Within r²SCAN+rVV10, the removal of one surface atom as SrCl2(g) on initially bare tetragonal SrTiO3(001), TiO2-ended, after adsorbing 7.4 HCl per nm² (1.21 nm² cell) (remark: not checked against measurements; a rebuilt layer, which a real surface needn't reach; an upper bound) is found to have a removal energy (at the easiest site found, with any ligands taken from the surface) of 3.90 eV. Within r²SCAN+rVV10, the removal of one surface atom as InCl3(g) on clean In$_{0.5}$Ga$_{0.5}$As(110) surface after uptake of 11.0 Cl atoms/nm² (1.46 nm² slab cell) (remark: not checked against measurements; a rebuilt layer, which a real surface needn't reach; an upper bound; the alloy is an ordered stand-in) is found to have a removal energy (at the easiest site found, with any ligands taken from the surface) of 1.34 eV. The removal of one surface atom as Mo(g) on Mo(211) slab, initially bare, with Br surface coverage of 4.1 atoms per square nanometre (0.97 nm² slab cell) was studied in r²SCAN+rVV10 (remark: not checked against measurements; an upper bound; r2SCAN+rVV10's magnetism here may be an artefact), where its removal energy (at the easiest site found, with any ligands taken from the surface) equals 7.14 eV. The removal of one surface atom as AlBr3(g) on HBr/α-Al$_2$O$_3$(1$\bar{1}$02) adsorption system (8.2 molecules nm⁻², initially clean surface) (1.22 nm² slab cell) was studied in HSE06//r²SCAN+rVV10 (remark: not checked against measurements; a rebuilt layer, which a real surface needn't reach; an upper bound), where its removal energy (at the easiest site found, with any ligands taken from the surface) equals 1.11 eV. The removal of one surface atom as HfCl4(g) on initially bare m-HfO$_2$($\bar{1}$11) after adsorption of 10.7 HCl/nm² (1.31 nm² slab cell) was studied in r²SCAN+rVV10 (remark: not checked against measurements; a rebuilt layer, which a real surface needn't reach; an upper bound), where its removal energy (at the easiest site found, with any ligands taken from the surface) equals 1.56 eV. Within rev-vdW-DF2//r²SCAN+rVV10, the removal of one surface atom as RuF3(g) on initially bare Ru(10-10), after adsorbing 17.4 F per nm² (0.92 nm² cell) (remark: not checked against measurements; a rebuilt layer, which a real surface needn't reach; an upper bound; its electronic state is in doubt; r2SCAN+rVV10's magnetism here may be an artefact) is found to have a removal energy (at the easiest site found, with any ligands taken from the surface) of 2.31 eV. The removal of one surface atom as GaF3(g) on GaN(10$\bar{1}$0) with a 1:1 F:Ga and 1:1 H:N top-layer termination, after HF adsorption of 2.0 nm⁻² (0.99 nm² slab cell) was studied in r²SCAN+rVV10 (remark: not checked against measurements; an upper bound), where its removal energy (at the easiest site found, with any ligands taken from the surface) equals 3.60 eV. Within r²SCAN+rVV10, the removal of one surface atom as AsCl3(g) on initially bare GaAs(110), after adsorbing 17.7 Cl per nm² (1.35 nm² cell) (remark: not checked against measurements; a rebuilt layer, which a real surface needn't reach; an upper bound) is found to have a removal energy (at the easiest site found, with any ligands taken from the surface) of 0.73 eV. The removal of one surface atom as MgBr2(g) on initially bare MgO(100), after adsorbing 11.4 HBr per nm² (1.41 nm² cell) was studied in r²SCAN+rVV10 (remark: not checked against measurements; a rebuilt layer, which a real surface needn't reach; an upper bound), where its removal energy (at the easiest site found, with any ligands taken from the surface) equals 2.40 eV. The removal of one surface atom as TiI(g) on clean TiN(100) surface after uptake of 1.4 I atoms/nm² (0.71 nm² slab cell) was studied in RPBE//r²SCAN+rVV10 (remark: not checked against measurements; an upper bound), where its removal energy (at the easiest site found, with any ligands taken from the surface) equals 7.00 eV. The removal of one surface atom as CCl2(g) on diamond(111), with one H on each top C atom, after replacing 4.6 H per nm² by Cl (0.88 nm² slab cell) was studied in r²SCAN+rVV10 (remark: not checked against measurements; an upper bound), where its removal energy (at the easiest site found, with any ligands taken from the surface) equals 10.10 eV. The removal of one surface atom as Ag(g) on Ag(111) slab, initially bare, with H surface coverage of 1.2 atoms per square nanometre (0.86 nm² slab cell) was studied in RPBE//r²SCAN+rVV10 (remark: not checked against measurements; an upper bound), where its removal energy (at the easiest site found, with any ligands taken from the surface) equals 2.29 eV. The removal of one surface atom as SiCl(g) on initially bare 4H-SiC(11-20), after adsorbing 3.7 Cl per nm² (1.07 nm² cell) was studied in rev-vdW-DF2//r²SCAN+rVV10 (remark: not checked against measurements; an upper bound), where its removal energy (at the easiest site found, with any ligands taken from the surface) equals 4.61 eV. The removal of one surface atom as SiF3(g) on clean adatom/rest-atom reconstructed Si(111)-(2×2) after uptake of 7.8 HF/nm² (1.53 nm² slab cell) was studied in RPBE//r²SCAN+rVV10 (remark: not checked against measurements; a rebuilt layer, which a real surface needn't reach; an upper bound), where its removal energy (at the easiest site found, with any ligands taken from the surface) equals 2.37 eV. The removal of one surface atom as H2O(g) on amorphous Si2N2O with 1.7 NH2, 3.4 OH and 3.4 NH per nm², after adsorbing 6.8 HCl per nm² (1.18 nm² cell) was studied in HSE06//r²SCAN+rVV10 (remark: not checked against measurements; a rebuilt layer, which a real surface needn't reach; an upper bound; one patch of a glass that a learned potential made; the starting surface has a lower form), where its removal energy (at the easiest site found, with any ligands taken from the surface) equals 1.55 eV. The removal of one surface atom as NH3(g) on AlN(0001) with 75% of the surface Al atoms terminated by OH and 25% by H$_2$O, after adsorption of 6.0 HCl/nm² (1.00 nm² slab cell) was studied in r²SCAN+rVV10 (remark: not checked against measurements; a rebuilt layer, which a real surface needn't reach; an upper bound; the polar slab has an unscreened field; the starting surface has a lower form), where its removal energy (at the easiest site found, with any ligands taken from the surface) equals 1.05 eV. Within rev-vdW-DF2//r²SCAN+rVV10, the removal of one surface atom as SiH4(g) on (100) surface of Si$_{0.5}$Ge$_{0.5}$, reconstructed p(2×2) with buckled dimers and initially bare, after adsorbing 3.3 H per square nanometre (1.23 nm² slab cell) (remark: not checked against measurements; an upper bound; one random arrangement of the alloy) is found to have a removal energy (at the easiest site found, with any ligands taken from the surface) of 3.82 eV. The removal of one surface atom as SiS(g) on S/CoSi$_2$(111) (Si-Co-Si trilayer termination) at 16.4 S nm⁻², from the clean surface (1.10 nm² slab cell) was studied in RPBE//r²SCAN+rVV10 (remark: not checked against measurements; a rebuilt layer, which a real surface needn't reach; an upper bound; may include the layer's own relaxation), where its removal energy (at the easiest site found, with any ligands taken from the surface) equals 2.52 eV. Within HSE06//r²SCAN+rVV10, the removal of one surface atom as H2O(g) on initially bare α-MoO3(010), after adsorbing 7.0 HBr per nm² (1.29 nm² cell) (remark: not checked against measurements; a rebuilt layer, which a real surface needn't reach; an upper bound; the slab may be too thin) is found to have a removal energy (at the easiest site found, with any ligands taken from the surface) of 0.52 eV. The removal of one surface atom as NH3(g) on H-covered cubic TaN(100) at a coverage of 20.8 H atoms/nm², starting from the clean surface (0.77 nm² slab cell) was studied in rev-vdW-DF2//r²SCAN+rVV10 (remark: not checked against measurements; a rebuilt layer, which a real surface needn't reach; an upper bound; r2SCAN+rVV10's magnetism here may be an artefact; the slab may be too thin; the starting surface has a lower form), where its removal energy (at the easiest site found, with any ligands taken from the surface) equals 4.67 eV. Within HSE06//r²SCAN+rVV10, the removal of one surface atom as H2O(g) on initially bare Cu2O(111), after adsorbing 9.7 HBr per nm² (1.24 nm² cell) (remark: not checked against measurements; a rebuilt layer, which a real surface needn't reach; an upper bound) is found to have a removal energy (at the easiest site found, with any ligands taken from the surface) of 0.61 eV. Within rev-vdW-DF2//r²SCAN+rVV10, the removal of one surface atom as NbBr3(g) on Nb(110) slab, initially bare, with Br surface coverage of 4.3 atoms per square nanometre (0.92 nm² slab cell) (remark: not checked against measurements; an upper bound) is found to have a removal energy (at the easiest site found, with any ligands taken from the surface) of 9.03 eV. The removal of one surface atom as GeCl2(g) on Ge(110) terminated with 1 ML H (one per top Ge atom) and loaded with 2.9 HCl/nm² (1.36 nm² slab cell) was studied in rev-vdW-DF2//r²SCAN+rVV10 (remark: not checked against measurements; a rebuilt layer, which a real surface needn't reach; an upper bound), where its removal energy (at the easiest site found, with any ligands taken from the surface) equals 0.83 eV. Within RPBE//r²SCAN+rVV10, the removal of one surface atom as Rh(g) on Rh(100) slab, initially bare, with Br surface coverage of 3.5 atoms per square nanometre (1.15 nm² slab cell) (remark: not checked against measurements; an upper bound) is found to have a removal energy (at the easiest site found, with any ligands taken from the surface) of 5.25 eV.